crystal	space group	system	functional	remark	energy of substitution [eV]
orthorhombic Y$_{3}$GaO	Cmcm, no. 63	point defect Cd$_{\mathrm{Ga}}$, 1-in-6 replacement	DFT (PBEsol)	-	0.8
brownmillerite Sr$_{2}$In$_{2}$O$_{5}$	Ima2, no. 46	point defect Ti$_{\mathrm{In}}$ (6-fold site), 1-in-8 replacement	SevenNet-0 (machine-learned potential)	-	-5.0
BSe	-	Ga substituting for B in a sheet, 1 in 32	PBEsol+D3	doubtful: it includes the strain energy of another functional's geometry	0.4
chalcopyrite silver gallium diselenide	I$\bar{4}$2d, no. 122	point defect Nb$_{\mathrm{Ga}}$, 1-in-8 replacement	DFT (PBEsol)	-	1.3
hexagonal BaMnCO$_{3}$F$_{2}$	P6$_{3}$/m, no. 176	point defect Cl$_{\mathrm{O}}$, 1-in-18 replacement	mBEEF	doubtful: it includes the strain energy of another functional's geometry	4.8
triclinic SnSiTe$_{3}$	P$\bar{1}$, no. 2	point defect Sb$_{\mathrm{Te}}$ (site 2 of 3), 1-in-18 replacement	vdW-DF3-opt1	doubtful: it includes the strain energy of another functional's geometry	0.9
enargite Cu$_{3}$AsS$_{4}$	-	point defect Ti$_{\mathrm{As}}$, 1-in-4 replacement	DFT-LDA	doubtful: it includes the strain energy of another functional's geometry	-3.3
YCuO3	Pbcm	N substituting for O (next to 2 Cu), 1 in 24	DFT (PBEsol)	-	4.0
wolframite-type scandium orthotantalate	-	point defect Mo$_{\mathrm{Ta}}$, 1-in-4 replacement	DFT-LDA	doubtful: it includes the strain energy of another functional's geometry	4.1
trigonal Cd$_{5}$HgSe$_{3}$Te$_{3}$	P3m1, no. 156	point defect S$_{\mathrm{Se}}$ (site 1 of 3), 1-in-9 replacement	DFT (PBEsol)	-	0.0
tetragonal Zr$_{3}$GeO$_{8}$	I$\bar{4}$2m, no. 121	point defect Fe$_{\mathrm{Ge}}$, 1-in-4 replacement	r2SCAN meta-GGA	-	2.3
orthorhombic lanthanum gallium oxide	Pnma, no. 62	point defect Nb$_{\mathrm{La}}$, 1-in-8 replacement	MACE-MPA-0 (machine-learned potential)	-	5.0
Ba2PtInO6	Fm-3m	N substituting for O, 1 in 24	r2SCAN+D3(BJ)-ATM	-	4.1
trigonal potassium hexafluoropalladate(IV)	P$\bar{3}$m1, no. 164	point defect Ni$_{\mathrm{Pd}}$, 1-in-6 replacement	HSE06 hybrid DFT	-	-1.2
TaS2	R-3m	Nb substituting for Ta, 1 in 8	optB88-vdW	doubtful: it includes the strain energy of another functional's geometry	0.1
tetragonal Sc$_{2}$HfP$_{2}$	P4/mbm, no. 127	point defect Te$_{\mathrm{P}}$, 1-in-16 replacement	DFT (PBEsol)	-	1.6
cubic Pd$_{3}$In	Pm$\bar{3}$m, no. 221	point defect Fe$_{\mathrm{In}}$, 1-in-8 replacement	MACE-MPA-0 (machine-learned potential)	-	1.5
tetragonal LaIrAl$_{6}$	P4/mmm, no. 123	point defect Y$_{\mathrm{La}}$, 1-in-4 replacement	r2SCAN meta-GGA	-	0.5
triclinic Cd$_{3}$Zn$_{5}$Te$_{8}$	P1, no. 1	point defect Cl$_{\mathrm{Te}}$ (site 7 of 8), 1-in-16 replacement	N12	doubtful: it includes the strain energy of another functional's geometry	0.5
AgAl5	P3m1	Cu substituting for Ag (site 2 of 2), 1 in 8	HSE06 hybrid DFT	-	-0.1
hexagonal MgCu$_{2}$	P6$_{3}$/mmc, no. 194	point defect Mn$_{\mathrm{Mg}}$, 1-in-12 replacement	r2SCAN meta-GGA	-	0.4
rhombohedral NiSnSb	R$\bar{3}$m, no. 166	point defect Bi$_{\mathrm{Sb}}$, 1-in-8 replacement	DFT (PBEsol)	-	0.2
monoclinic calcium tungsten oxide	C2/c, no. 15	vanadium incorporated on the tungsten sublattice, 1-in-4 replacement	DFT (PBEsol)	-	1.8
tetragonal Ba$_{4}$AuGa	P4/mmm, no. 123	point defect La$_{\mathrm{Ba}}$ (next to 5 Ba and 4 Ga), 1-in-16 replacement	vdW-DF-cx	doubtful: it includes the strain energy of another functional's geometry	0.1